- a 3-layer stack of H-MoTe2 in AbA BcB CbC stacking, sites lettered from the bottom, anions in capitals: optB86b-vdW (remark: not checked against measurements) mean electrostatic potential at layer 2's atoms minus layer 1's (from the bottom) -44.2 mV, mean electrostatic potential at layer 3's atoms minus layer 2's (from the bottom) -10.8 mV
- 4-layer stack of InSe in AbbA BccB CaaC BccB stacking, stacking listed bottom to top, anions in uppercase: rev-vdW-DF2 (remark: not checked against measurements) mean electrostatic potential at layer 2's atoms minus layer 1's (from the bottom) 11.4 mV, mean electrostatic potential at layer 3's atoms minus layer 2's (from the bottom) -9.3 mV, mean electrostatic potential at layer 4's atoms minus layer 3's (from the bottom) -8.8 mV